O interstitial near the amorphous Al2O3/amorphous InGa3Zn2O8 interface (on the a-InGa3Zn2O8 side, 1.6 Å from interface 2, bonds: 1 O at charge +2, 2 Ga and 1 Zn at charge -2) was studied in TASK (remark: one site in one model; includes a wider rearrangement of the stack; not converged with the cell's size; the same calculation in HSE06 missed its lab check), where its effective correlation energy U (charge +1) equals 0.17 eV.